Calculated properties

HSE06 run on Ni on Si's site near the interface of pseudomorphic Si0.75Ge0.25 on Si(001), 1.9 Å into the Si from interface 1, at a site bonded to 4 Si (remark: one site in one model; one charge is only metastable) finished: vertical level above valence band of Si0.75Ge0.25 (charge +2 to +1) = -0.22 eV, relaxation energy after the vertical transition (charge +2 to +1) = 0.11 eV, mass-weighted displacement ΔQ between the charge states (+2/+1) = 2.1 amu^½ Å
HSE06 run on H interstitial near the interface between HfO₂/SiO₂ and Si₀.₇₅Ge₀.₂₅(001) strained to Si, 0.1 Å into the Si0.75Ge0.25 from interface 1, the upper (001) face of Si0.75Ge0.25 against SiO2, bonded to 1 Ge + 1 Si at charge +1, bonded to 1 Si at charge -1 (remark: one site in one model; this method missed its lab check; includes rebonding) finished: vertical level above valence band of Si0.75Ge0.25 (charge 0 to -1) = 1.19 eV, relaxation energy after the vertical transition (charge 0 to -1) = 0.49 eV, mass-weighted displacement ΔQ between the charge states (0/-1) = 7.4 amu^½ Å